DFT results

## YNi4Al8 [I4/mmm]
PET-OMat-S (machine-learned potential) results
Voigt–Reuss–Hill shear modulus: 80.08 GPa
E_VRH: 195.9 GPa
elastic tensor component C11: 254.2 GPa
elastic tensor component C12: 60.90 GPa
elastic tensor component C13: 49.96 GPa
elastic tensor component C33: 234.2 GPa

## ordered Mg0.25Cd0.5Zn0.25S [P3m1, #156], P3m1 atomic arrangement with 30% mixed pairs
WC results
remark: doubtful: it includes the strain energy of another functional's geometry
energy relative to the P3m1 ordering with 40% unlike pairs: 0.266 meV/atom

## Ru2Co4InAl [R-3m], on the lattice of Fe2Co4InAl
WC results
average DOS within approximately ±0.2 eV of the Fermi level: 0.807 states/eV per atom
spin polarization near the Fermi level: -31.48 %
max. atomic spin moment ms: 1.470 Bohr magnetons

## Al2AsN [Cm, #8], +1% (010) biaxial strain
r2SCAN meta-GGA results
average DOS within approximately ±0.2 eV of the Fermi level: 0.027 states/eV per atom
strain energy: 2.022 meV/atom
mean in-plane stress σ∥ (positive = tensile): 2.088 GPa

## ordered GaP0.25Sb0.75 [Pmm2, #25]
r2SCAN meta-GGA results
ρ_calc: 5.294 g cm⁻³
average nearest-neighbor distance ⟨dNN⟩: 2.514 Å
a: 4.217 Å
unit-cell parameter b: 8.443 Å
cell parameter along the c axis: 5.948 Å
avg. NN distance at the Ga site (4 neighbors): 2.585 Å

## alpha-PbO, (001) plane strained biaxially by -1.5%, remaining dimensions unchanged
r2SCAN+D3(BJ) results
strain energy: 4.822 meV/atom
mean in-plane stress σ∥ (positive = tensile): -2.507 GPa

## niobium zirconium molybdenum silicide NbZrMo2Si8 [Amm2, #38]
MACE-MPA-0 (machine-learned potential) results
remark: doubtful: it relaxed to a cell whose proportions differ from the given one's by over 8%
Voigt–Reuss–Hill shear modulus: 58.17 GPa
E_VRH: 156.9 GPa
polycrystalline Poisson's ratio ν (Hill average): 0.348
polycrystalline P-wave velocity: 6.705 km/s
polycrystalline shear wave velocity: 3.235 km/s
Debye temperature from elastic constants: 439.4 K

## ordered In0.5Al0.5P0.5Sb0.5 [Pmm2, #25], pressure: 1.5 GPa
DFT (PBEsol) results
a: 5.214 Å
unit-cell parameter b: 5.196 Å
cell parameter along the c axis: 3.126 Å
ρ_calc: 5.774 g cm⁻³
average nearest-neighbor distance ⟨dNN⟩: 2.683 Å
shortest bond length from In to its first coordination sphere: 2.655 Å